- bare tungsten(110), reaction MoO2(acac)2 → C10H13MoO6* + H* (by C-H scission; MoO2(acac)2 = bis(acetylacetonato)dioxomolybdenum) at a full inhibitor layer of bis(dimethylamino)dimethylsilane (bound by SiMe2(NMe2)2 → SiC4H12N* + C2H6N*; 1.3 per nm²), less one molecule per cell,, 1.48 nm² cell: r2SCAN+rVV10 Bader charge of the reacting W atom at the transition state 0.31 e, Bader charge of the reacting C atom at the transition state -0.16 e, Bader charge of the reacting H atom at the transition state -0.14 e